{"compound": "Si(100)-(2×1) with one OH and one H on each dimer, all OH on the same side of the dimer row", "system": "etch step (*Si)2(*SiH)Si(OH) + HF(g) + HF(g) → (*Si)(*SiH)SiF(OH) + *SiH + HF(g) (HF breaking the Si-Si back bond, with a second HF as the proton's relay), surface unit cell of 1.18 nm²", "method": "HSE06-D3(BJ)//r2SCAN+rVV10", "remark": "r2SCAN+rVV10 missed its lab check on barriers", "activation energy Ea, referenced to the adsorbed state [eV]": 1.83, "TS energy relative to separated reactants [eV]": 0.46, "reverse barrier from the adsorbed products [eV]": 1.45}
{"compound": "model SiOCH: methylated a-SiO2, 2.8 Si-CH3 nm⁻², 1.4 OH nm⁻²", "system": "reaction O-H* + MoOCl4 → O-MoCl4(OH)*, 1.45 nm² surface unit cell", "method": "ωB97M-V//r2SCAN+rVV10", "remark": "r2SCAN+rVV10 missed its lab check on barriers; one patch of a glass that a learned potential made; the slab may have a lower form", "activation energy Ea referenced to the adsorbed state [eV]": 1.81, "TS energy relative to separated reactants [eV]": 0.96}
{"compound": "bare Ge(001)-2×1 surface", "system": "reaction Ge2H6(g) → GeH3* + GeH3* (dissociative adsorption; the two halves go to facing atoms of two dimer rows) at whichever two nearby dimer atoms give the lowest path (bare Ge and bare Ge), surface cell area 2.56 nm²", "method": "RPBE//r2SCAN+rVV10", "remark": "r2SCAN+rVV10 missed its lab check on barriers", "Ea (relative to the adsorbed state) [eV]": 0.76, "transition state energy with respect to the isolated reactants [eV]": 0.97, "reverse barrier [eV]": 1.58, "max(Ej − Ei) over all states i and later states j of the reaction path [eV]": 0.97}